Formula, Space group, System, Method, Result
LiS8, "C2/m, no. 12", -, LDA, DOS within ~0.4 eV of EF 0.226 states/eV per atom
Si5C, "P-6m2, no. 187", -3% uniaxial strain along [1-100], HSEsol, DOS within ~0.4 eV of EF 0.078 states/eV per atom; energy relative to the unstrained structure 8.077 meV/atom; uniaxial tensile stress (negative in compression) -4.936 GPa
Zr2C, "Fd-3m, no. 227", on the lattice of Ti2C, r²SCAN, DOS within ~0.4 eV of EF 0.525 states/eV per atom
ordered TiGe0.5Si1.5, "P4/mmm, no. 123", -, optB88-vdW, DOS within ~0.4 eV of EF 0.807 states/eV per atom
ordered In2Si0.5Ge0.5STe2, "Amm2, no. 38", at 1 GPa, OFR2, DOS within ~0.4 eV of EF 0.388 states/eV per atom
Bi2YLu, "C2/m, no. 12", -, r²SCAN, DOS within ~0.4 eV of EF 0.125 states/eV per atom; highest zone-center phonon frequency of the computed cell 158.0 cm^-1
Bi2Sc6SbS3, "C2/m, no. 12", +1.6% uniaxial strain along [010], GGA-PBEsol, DOS within ~0.4 eV of EF 0.529 states/eV per atom; energy relative to the unstrained structure 1.644 meV/atom; uniaxial tensile stress (negative in compression) 1.534 GPa
PbRh2Y2Si, "Imma, no. 74", -, SCAN+rVV10, DOS within ~0.4 eV of EF 0.620 states/eV per atom
InGa3Ba, "Fmm2, no. 42", -, r²SCAN, DOS within ~0.4 eV of EF 0.270 states/eV per atom
Ru3Cu3NbTa2Ti3, "Cmm2, no. 35", -, r²SCAN, DOS within ~0.4 eV of EF 0.633 states/eV per atom
Ta3NbAu6, Amm2, -, HSE, DOS within ~0.4 eV of EF 0.519 states/eV per atom; ΔE_mix vs. I4/mmm Nb2Au3 and I4/mmm Ta2Au3 -2.840 meV/atom
Ta4Co7Rh, P-1, -, GGA-PBEsol, DOS within ~0.4 eV of EF 0.862 states/eV per atom; Hill-averaged shear modulus GH 102.9 GPa; polycrystalline Young's modulus (Hill) 272.6 GPa; highest zone-center phonon frequency of the computed cell 264.3 cm^-1; ΔE_mix vs. C2/m TaRh2 and C2/m TaCo2 14.52 meV/atom; VRH Poisson's ratio 0.325
Al2In4NSb5, "Pm, no. 6", -, PBEsol+D3(BJ), DOS within ~0.4 eV of EF 0.172 states/eV per atom
Rh2Cr, "C2/m, no. 12", -, HISS, DOS within ~0.4 eV of EF 0.404 states/eV per atom; spin polarization ratio near the Fermi energy -32.98 %; largest single-site spin moment (m_max) 3.872 μB
Ir3Si2, "C2/m, no. 12", -, rev-vdW-DF2, DOS within ~0.4 eV of EF 0.232 states/eV per atom
HfGeSe4, "I41/a, no. 88", -, optB86b-vdW, DOS within ~0.4 eV of EF 0.287 states/eV per atom